DFT results

formula  space group  functional  result
NaHf₄N₅  R3̄m  DFT-r2SCAN  net spin moment 0.00 μ_B/atom
Y2GaVO6  P21/c  DFT-r2SCAN  net spin moment 0.00 μ_B/atom
Fe₅Ni₄  I4/mmm  DFT-r2SCAN  mass per unit volume 8.37 g/cm³; decomposition energy (negative if stable) 43 meV atom⁻¹; cohesive energy 4.71 eV/atom; density of states at the Fermi energy 0.43 per eV per atom
Ir₄Si₃As₂Te₃  Pc  r2SCAN+rVV10  volume 18.6 A^3/atom